First-principles data

Within r²SCAN+rVV10//rev-vdW-DF2, NH2 adsorbed on Ru(0001) precovered with 2.9 tmm per nm² (1.02 nm² cell, tmm: trimethylenemethane) (remark: the same calculation in rev-vdW-DF2 missed its lab check on clean surfaces) is found to have a ΔE<sub>form</sub> (ref. NH<sub>3</sub>(g) and H<sub>2</sub>(g)) of -0.33 eV and a change in E<sub>ads</sub> with respect to the pristine surface (positive = less strongly bound) of 0.48 eV. Within transition-state theory on HSE06-D3(BJ)//r²SCAN+rVV10 (no better than guessing on published processes), the initial uptake of (2,4-dimethylpentadienyl)(ethylcyclopentadienyl)ruthenium with no inhibitor on Cu2O(100) with 5.6 bridging OH per nm² (a model of copper's native oxide) versus amorphous SiO2 with 4.1 OH per nm² (precursor at 10 Pa) (remark: r2SCAN+rVV10 missed its lab check on sticking probabilities; first steps on ideal surfaces, not a film's selectivity; one patch of a glass that a learned potential made; the limits are for a further step that takes 1 s or no time; the slab has a lower form; this approach missed its lab check on selectivity; uptake on SiO2 is rough; uptake on oxidised Cu may be too low) is found to have a log₁₀ of uptake rate on oxidized Cu over SiO<sub>2</sub> (lower limit, 150 °C) of -8.7 and an upper bound of the log10 uptake-rate ratio of oxidised Cu to SiO<sub>2</sub> at 150 °C of 8.0. Substitutional W in diamond (carbon) (charge-state-specific ground-state geometry) was studied in HSE06 hybrid DFT, where its diagonal component of the isotropic elastic dipole tensor, P<sub>11</sub> = P<sub>22</sub> = P<sub>33</sub> (charge state 0, positive for lattice expansion) equals 44.2 eV. SiCl<sub>4</sub> on the (101) surface of α-cristobalite SiO<sub>2</sub> carrying 4.9 NH<sub>2</sub> groups per nm² (molecularly adsorbed at 0.61 per nm²) was studied in rev-vdW-DF2//r²SCAN+rVV10 (remark: not checked against measurements; the surface is metastable, as it has a lower form), where its electronic adsorption energy ΔE<sub>ads</sub>, exothermic negative equals -0.46 eV. Within r²SCAN ΔSCF, an O atom (neighbours Ga at 1.84 Å (which has 4 O), Zn at 1.96 Å (4 O), In at 2.16 Å (5 O), Zn at 2.18 Å (5 O)) in InGaZnO<sub>4</sub> (amorphous, low density, 5.53 g/cm³) (quenched sample no. 6, free of defects) (remark: not checked against measurements; a learned potential made the glass) is found to have an E<sub>B</sub>(O 1s) − ⟨E<sub>B</sub>(O 1s, defect-free film)⟩ of 0.22 eV. Within PBEsol on rescaled r²SCAN geometries, a free-standing 1.22 nm thick (100) film of PtAl [P213] (10 atomic layers, both faces Al/Pt-terminated and cut 0.92 Å above the next Al/Pt layer) is found to have a N(E<sub>F</sub>) of 0.227 states/(eV atom). dissociative ionization of gas-phase CF<sub>3</sub>CH<sub>2</sub>OH by electron impact to give CF<sub>3</sub>CHOH⁺ + H + 2e⁻ (parent molecule: 2,2,2-trifluoroethanol) was studied in ωB97M-V//ωB97X-D3(BJ), where its 0 K thermochemical threshold energy equals 12.20 eV. Ce-doped t-HfO<sub>2</sub> (P42/nmc, 6.25% Ce on cation sites) (no applied stress, one SQS realization with cell contents Hf<sub>30</sub>Ce<sub>2</sub>O<sub>64</sub>) was studied in r²SCAN+rVV10, where its ρ equals 10.351 g cm⁻³ and its effective frequency of the polar lattice vibrations equals 152 cm-1. A Mo dopant on a Si site in nickel monosilicide [No. 62] was studied in RPBE + defect scattering theory (remark: not checked against measurements), where its isotropic average of the dilute-limit defect resistivity per at.% equals 49.1 μΩ cm per at.%. Substitutional Ir in diamond cubic elemental silicon was studied in HSE06 hybrid DFT (remark: not converged with the cell's size; spin-orbit coupling matters here, and is left out; less sure for a partly filled d or f shell), where its acceptor ionization energy (−1/0) equals 0.95 eV and its charge-state transition level (−1/0) under the CBM equals 0.19 eV. In experiments on Si (Fd-3m), the defect level below the conduction band is 0.24 eV (for Ir, acceptor, substitutional, DLTS). A defect pair of a C dopant on a N site and a N vacancy defect in beta-trisilicon tetranitride (charge-state-specific ground-state geometry) was studied in HSE06 hybrid DFT (remark: not checked against measurements), where its Fermi level above E<sub>V</sub> at which the stable charge state changes between +2 and 0, for a hydrostatic volume change of -1.5% equals 0.993 eV, its Fermi level above E<sub>V</sub> at which the stable charge state changes between +2 and 0, for a hydrostatic volume change of +1.5% equals 1.197 eV, its Fermi level above E<sub>V</sub> at which the stable charge state changes between +2 and 0, with -2% biaxial strain in the (001) plane equals 0.754 eV, its Fermi level above E<sub>V</sub> at which the stable charge state changes between +2 and 0, with +2% biaxial strain in the (001) plane equals 1.450 eV, its (+2/0) charge transition level above the VBM at -1% strain under uniaxial stress along [100], most favorable defect orientation equals 1.061 eV and its (+2/0) charge transition level above the VBM at +1% strain under uniaxial stress along [100], most favorable defect orientation equals 1.178 eV. the gas-phase reaction Hf(SH)4 → Hf(SH)3 + SH was studied in a collision-limit estimate on r²SCAN-D4//PBE0-D3(BJ) (remark: not checked against measurements), where its log₁₀ of the upper-bound high-pressure-limit rate coefficient in s⁻¹ at 200 °C equals -24.9, its log₁₀ of the upper-bound high-pressure-limit rate coefficient in s⁻¹ at 300 °C equals -17.3 and its log₁₀ of the upper-bound high-pressure-limit rate coefficient in s⁻¹ at 400 °C equals -12.0.